MACE-MPA-0 (machine-learned potential) predicts that ordered Mg₀.₂₅Cd₀.₂₅Hg₀.₅Se (Cm) (remark: without LO-TO splitting) has a highest zone-center phonon frequency of 248 cm-1. HSE06 predicts that FeSi (Pm-3m) (remark: doubtful: the average over energy may be far from the value at the Fermi level itself, and can even change the other way) has a density of states within about 0.2 eV of the Fermi level of 0.039 states/eV per atom. PBEsol gives WTi₄C₅ (I4/m) (remark: without LO-TO splitting) a highest zone-center phonon frequency of 688 cm-1. PET-MAD-S 1.6 (machine-learned potential) gives ordered Ga₀.₂₅In₀.₇₅Sb₀.₇₅As₀.₂₅ (Pmm2) a volume of 31.6 Å³/atom. HSE06 gives AgGaSe₂O₈ (C2/m) (remark: doubtful: it includes the strain energy of another functional's geometry) a formation energy of -0.85 eV/atom. vdW-DF2 predicts that MgAcSiBr (R-3m) has a formation energy of -1.12 eV/atom. PBEsol gives MgHg₂O₃ (P3m1) a volume of 15.3 Å³/atom. vdW-DF-cx predicts that CoPdO2 (R-3m) (on the lattice of RhPdO2) has a density of states within about 0.2 eV of the Fermi level of 0.417 states/eV per atom and a mean Fermi velocity of 2.460 10⁵ m/s. HSE06 predicts that SrBe2As2 (I4/mmm) has a theoretical smallest direct gap of 1.393 eV. r²SCAN gives YCu5As (P4/mmm) a volume of 16.0 Å³/atom. r²SCAN predicts that LiCdSBr (P3m1) has a mean lattice thermal conductivity at 300 K of 5.154 W/(m K), a lattice thermal conductivity across the c axis at 300 K of 5.564 W/(m K), a lattice thermal conductivity along the c axis at 300 K of 4.334 W/(m K) and a mean lattice thermal conductivity at 300 K with a single isotope of each element of 5.252 W/(m K). PBEsol predicts that CdSbP (I2₁2₁2₁) has a density of states within about 0.2 eV of the Fermi level of 0.013 states/eV per atom, a shear modulus (Hill average) of 21.47 GPa, a Young's modulus (Hill average) of 54.74 GPa, a Poisson's ratio (Hill average) of 0.275, a longitudinal speed of sound in a polycrystal of 3.465 km/s and a transverse speed of sound in a polycrystal of 1.932 km/s. rVV10 gives AlBN₂ (Pm) (ε_[100] = -1%, uniaxial) a volume of 9.8 Å³/atom. r²SCAN gives CdAl2GeSbAs3 (Cm) a volume of 25.5 Å³/atom. PBE0 gives GaAlB2P4 (Pm) (-0.8% biaxial strain in the (100) plane) (remark: without LO-TO splitting) a highest zone-center phonon frequency of 751 cm-1. HSE06 predicts that SrSnO3 (C2/m) has a theoretical band gap of 3.82 eV. When SrSnO3 (Pnma) is measured, the band gap is 4.0 eV (approximate value). PBEsol gives Sc3RuRh2 (P-3m1) a bulk modulus of 156 GPa. HSE06 gives LiTiRhPb (F-43m) a volume of 15.8 Å³/atom. PBEsol predicts that Sc2AsSe (P4/mmm) has a bulk modulus of 93 GPa. PET-OMAD-S (machine-learned potential) predicts that RhAl3 (C2/c) has a lowest optical phonon at the zone centre (negative if imaginary) of 119.6 cm⁻¹. AM05 gives TiGeO₄ (I-4m2) a theoretical band gap of 2.55 eV. WC predicts that ordered Nb₀.₅Ta₀.₅ (Cmmm) (using the NbMo cell parameters) has a density of states within about 0.2 eV of the Fermi level of 1.330 states/eV per atom and a mean Fermi velocity of 5.635 10⁵ m/s. vdW-DF3-opt1 gives PbMgBiH (P4/nmm) a formation energy of 0.05 eV/atom. r²SCAN gives Y₂ZnSb₄ (P-4m2) a formation energy of -0.79 eV/atom.